Simulation summary

silicon carbodiimide nitride (Aea2, no. 41), interstitial Ti atom (Ti_i) / HSE06 (remark: a lower state may be missing; this method missed its lab check) / highest stable charge q 3 e
rocksalt-structured ZnO with 8.33% of its cation sites taken by Na and 8.33% by Y, σ = 0, single SQS configuration, Zn40Na4Y4O48 / r2SCAN+rVV10 (remark: not checked against measurements) / a-axis lattice constant 4.333 Å